Simulation summary

1. CrSbS<sub>3</sub> (chromium antimony trisulfide) in Pnma, orthorhombic, P-for-S substitution (P<sub>S</sub>) (next to 2 Cr and 1 Sb), substitution level 1/24: PET-OMat-S (machine-learned potential) substitution energy 1.2 eV